Calculated properties

When Hg5S4Se (space group Cm) is calculated with PBEsol, the volume is 26.2 Å³ per atom.
When TaSiC2 (space group P63mc) is calculated with LDA, the volume is 11.9 Å³ per atom.